Calculated properties

tetragonal CuNiCaSi₂ (I-4m2) by HSE06 => volume 15.7 Å³/atom
monoclinic SiGeC₃ (Cm) by PBEsol => energy of formation 0.77 eV/atom
monoclinic SnBrI₃ (P2₁) by EV93 (remark: doubtful) => hole mass (harmonic mean over directions) 1.488 m_e
rhombohedral InTlSr₂Cl₆ (R3) by MACE-MPA-0 (machine-learned potential) => energy of formation -1.97 eV/atom
tetragonal Au₂YSi₂ (I4/mmm) by PET-OMAD-S (machine-learned potential) => elastic constant C44 52.47 GPa, Poisson's ratio (Hill average) 0.335, longitudinal speed of sound in a polycrystal 4.285 km/s, transverse speed of sound in a polycrystal 2.135 km/s, elastic Debye temperature 272.2 K
orthorhombic AlGa₂ScN₄ (Cmmm) by GW (G₀W₀@r2SCAN) => calculated band gap 1.51 eV
trigonal Sn₂Pb₃MgSe₆ (P3m1), strained +1.8% in shear between [11-20] and [1-100] by PET-OMAD-S (machine-learned potential) => lowest optical phonon at the zone centre (negative if imaginary) 27.95 cm⁻¹
orthorhombic Mo₃NbTaAg (Cmm2) by PET-MAD-S 1.6 (machine-learned potential) => shear modulus (Hill average) 45.39 GPa, Young's modulus (Hill average) 124.3 GPa, Poisson's ratio (Hill average) 0.369, longitudinal speed of sound in a polycrystal 4.445 km/s, transverse speed of sound in a polycrystal 2.022 km/s, elastic Debye temperature 265.6 K
hexagonal GaZnY (P6₃mc), at a pressure of 4 GPa by MS-B86bl => volume 19.2 Å³/atom
LaCuPb (P63mc), on the lattice of LaAgPb by PET-OMAD-S (machine-learned potential) => lowest optical phonon at the zone centre (negative if imaginary) 59.75 cm⁻¹
ZrCu3S4 (P-43m) by MACE-MPA-0 (machine-learned potential) => energy of formation -0.63 eV/atom
monoclinic Na₂SrSiSSe₃ (Cm) by r2SCAN => lowest optical phonon at the zone centre (negative if imaginary) 64.87 cm⁻¹
rhombohedral MoY₆O₁₂ (R-3), strained +4.5% in shear between [11-20] and [1-100] by r2SCAN => static permittivity 29.6
HfCo2Ag (P4/mmm), on the lattice of HfCo2Cu by PBEsol => lowest optical phonon at the zone centre (negative if imaginary) 135.7 cm⁻¹
CsAgBr2 (R-3m) by TM => energy of formation -1.11 eV/atom
tetragonal InZn₂MgCa (I-4m2), cell parameters taken from CaMgZn₂Al by PET-MAD-S 1.6 (machine-learned potential) (remark: without LO-TO splitting) => top optical phonon 269 cm-1
rhombohedral LaNa₂CsI₆ (R3) by HSE06 => calculated band gap 4.46 eV
Cs3Li3Bi2 (R-3m) by LDA => energy of formation -0.49 eV/atom
orthorhombic manganese(II) telluride (Cmc2₁), +2.4% uniaxial strain parallel to [100] by r2SCAN => highest zone-centre vibration of the computed cell 198.0 cm⁻¹, largest spin moment on one atom 4.357 μB, energy relative to the unstrained cell 2.029 meV/atom, uniaxial stress, positive in tension 0.836 GPa; vs observed: unstrained MnTe (NiAs type, P63/mmc): ordered moment = 5 μB (for Mn)
monoclinic SnAu₄Pd (C2/m) by optB86b-vdW => density of states within about 0.2 eV of the Fermi level 0.348 states/eV per atom
rhombohedral AuRb₃C₄N₄ (R3c) by evGW@r2SCAN => calculated smallest direct gap 7.574 eV
hexagonal titanium diboride by r2SCAN => density of states within about 0.4 eV of the Fermi level 0.138 states/eV per atom, Drude plasma energy (mean over directions) 3.786 eV, Drude plasma energy (in the basal plane) 3.881 eV, Drude plasma energy (along c) 3.588 eV, resistivity times mean free path, ρλ (mean over directions) 21.97 10⁻¹⁶ Ω m², resistivity times mean free path, ρλ (in the basal plane) 20.30 10⁻¹⁶ Ω m²
orthorhombic InB₄N₅ (Imm2) by HSE06 => calculated band gap 3.12 eV
monoclinic SnZnAu₂Se₃S (Cm) by r2SCAN0 => calculated band gap 1.38 eV
cubic V₃TiCN₃ (Pm-3m) by LDA => energy of formation -1.37 eV/atom
orthorhombic PNO (I2₁2₁2₁), -1.6% uniaxial strain parallel to [100] by PBEsol => volume 12.4 Å³/atom
monoclinic Ir₆TiHfSc₄ (C2/m) by r2SCAN => volume 16.5 Å³/atom
Pt4Mg3In5 (P-43m) by MS-PBEl => calculated band gap 0.00 eV
rhombohedral AuGdF₆ (R-3) by PBEsol => mean distance to the nearest neighbour 2.119 Å
tetragonal ordered Sc₀.₅Ga₀.₅N (P4/nmm) by SOGGA11 => energy of formation -0.87 eV/atom
tetragonal BiCa₄Te₂Br (I4/mmm), at a pressure of 2 GPa by PBEsol (remark: without LO-TO splitting) => top optical phonon 198 cm-1
rhombohedral SnZrHfS₆ (R3), at a pressure of 0.5 GPa by DSH => calculated band gap 1.47 eV